First-principles data

| Compound | System | Functional | Remark | Result |
|---|---|---|---|---|
| reaction 12 Al(CH3)2Cl(g) + ScI3(g) → Al3Sc(s) + 6 Al(CH3)Cl2(g) + 3 AlI(g) + 18 CH3(g) | - | optB88-vdW//rev-vdW-DF2 | this method missed its lab check, putting depositions too far uphill | reaction energy from total electronic energies 36.81 eV; ΔG at 200 °C with each gas at 1 bar 26.62 eV; ΔG at 300 °C with each gas at 1 bar 24.85 eV; ΔG at 400 °C with each gas at 1 bar 23.08 eV |
| β-Si3N4(0001) (NH2: 6.0/nm², NH: 6.0/nm²) | reaction N-H* + SiH2I2 → N-SiHI2* + H2 (first ligand exchange), 1.50 nm² cell | transition-state theory on HSE06-D3(BJ)//r²SCAN+rVV10 | r2SCAN+rVV10 missed its lab check on barriers | log10 surface reaction rate constant (s⁻¹, from the adsorbed state, 300 °C) 1.2; log10 surface reaction rate constant (s⁻¹, from the adsorbed state, 400 °C) 3.0 |